First-principles data

When AgBaOH [P4/nmm] is calculated with r2SCAN meta-GGA, the enthalpy of formation is -1.2 eV atom⁻¹.
We ran HSE06 hybrid DFT on AgCuNbW [Pmm2] (remark: doubtful: it includes the strain energy of another functional's geometry) and found that its enthalpy of formation is 0.5 eV atom⁻¹.